First-principles data

r2SCAN meta-GGA run on tetragonal DyCoSi [P4/nmm] finished: electronic density of states near the Fermi level (within about 0.2 eV) = 1.870 states/eV per atom, spin polarization around the Fermi energy = -66.66 %, maximum spin magnetic moment on a single atom = 4.732 μ_B